Simulation summary

formula, system, theory, remark, O K-edge absorption cross section at the 1st of 3 peaks [Mb], oxygen K-edge photoabsorption cross section at peak 2 of 3 [Mb], O K-edge absorption cross section at the 3rd of 3 peaks [Mb]
low-density a-InGaZnO₄ (ρ = 5.53 g/cm³), "O atom (neighbours Ga at 1.83 Å (which has 4 O), In at 2.09 Å (5 O), In at 2.19 Å (5 O)), pristine, quenched model 5, 1 eV broadening, energies calibrated against the measured ZnO peak", r²SCAN with half a core hole, not checked against measurements; a learned potential made the glass, 0.81, 1.17, 0.42